Simulation summary

Calculations on a nitrogen atom occupying an oxygen lattice site (site 1 of 2) in Ba$_2$SrO$_3$ [Fddd, no. 70] (on 1 of 12 sublattice sites) with DFT (LDA) yield a total spin moment m$_s$ of the cell of 1.002 μ_B.
Calculations on a neutral calcium monovacancy in Ca$_2$La$_3$Sn$_3$ [P6$_3$/mcm, no. 193] (supercell of 32 atoms) with r2SCAN+rVV10 yield an average DOS within approximately ±0.4 eV of the Fermi level of 0.417 states/eV per atom.
With r2SCAN0, we obtain for Sc substituting for Y in perovskite YTiO3 [Pnma] (1 in 8) a calculated energy gap between occupied and unoccupied states of 3.341 eV, a total spin moment m$_s$ of the cell of 8 μ_B and a highest spin moment of any atom of 0.749 μ_B.
With DFT (r2SCAN), we obtain for the (010) surface plane of MnB$_4$ [Pnnm, no. 58] (film 8.0 angstroms in thickness) a net spin moment of 0.3 Bohr magnetons per atom.
With vdW-DF3-opt2, we obtain for the (110) surface of SrCa2Zn3 [P4/mmm] (5.2 Å film) an electron work function of 3.2 eV.
Calculations on the (11$\bar{2}$0) surface plane of CdZn$_2$Se$_2$Te [P3m1, no. 156] (film 8.4 angstroms in thickness) with hybrid DFT (HSE06) yield a calculated E$_g$^dir of 2.479 eV.
With DFT (r2SCAN), we obtain for MnNi$_3$Se$_4$ [P$\bar{4}$3m, no. 215] a volume of 19 Å^3/atom.
With r2SCAN+rVV10, we obtain for a neutral Mo-on-Se antisite (site 3 of 6) in TaWMoSe6 [Cm] (27-atom cell, from the pure elements) an energy of formation of 4.2 eV.
With MVS, we obtain for VMo2RuCN [Imm2] (remark: doubtful: the cells may differ in a second way, such as a distortion that only some of them made, so their differences needn't come from the stated change) an average DOS within approximately ±0.4 eV of the Fermi level of 0.576 states/eV per atom.
Calculations on In$_2$Ga$_4$As$_5$Sb [C2, no. 5] with DFT (r2SCAN) yield a cell length a of 17.61 angstrom, a unit-cell edge length b of 5.904 angstrom and a c-axis lattice parameter of 5.893 angstrom.
With hybrid DFT (HSE06), we obtain for Ca$_5$InSi$_2$ [Fmmm, no. 69] an average DOS within approximately ±0.4 eV of the Fermi level of 0.465 states/eV per atom.
With r2SCAN+rVV10, we obtain for a gold atom occupying a copper lattice site (4-fold site) in Ca$_2$MgCu$_3$As$_4$ [P$\bar{4}$m2, no. 115] (on 1 of 12 sublattice sites) (remark: doubtful: it includes the strain energy of another functional's geometry) an energy of substitution of -0.1 eV.
With HISS+SOC, we obtain for HgZn$_2$S$_2$Se [P3m1, no. 156] a calculated band-gap energy of 1.9 eV.
With hybrid DFT (HSE06), we obtain for the (10$\bar{1}$1) surface plane of CdO [P6$_3$/mmc, no. 194] (film 8.2 angstroms in thickness) a calculated E$_g$^dir of 1.677 eV. In experiments on bulk CdO (rocksalt, Fm-3m), the smallest direct gap is 2.35 eV (direct optical gap).
Calculations on the (001) surface of orthorhombic NiGe [Pnma] (5.7 Å film) with DFT (LDA) yield an electron work function of 4.4 eV.
With hybrid DFT (HSE06), we obtain for wolframite-type GaTaO4 [P2/c] a ΔH$_f$ of -2.5 eV atom⁻¹.